DFT results

compound	symmetry	case	measured	method	net moment [μB per atom]
GdNi4As2	P42/mnm	(100) surface, 7.2 Å film	-	PBEsol	1.1
RhFe₂Zr₃	P4/mmm, no. 123	(110)-oriented surface, 9.0 Å film	-	PBEsol	0.0
Co₂FeGe	Fm3̄m, no. 225	-	saturation moment per atom 1.39 μB (at 4.2 or 5 K)	WC	1.3
Ba2PtNi	R3m	(11-20) surface, 8.6 Å film	-	HSE06	0.2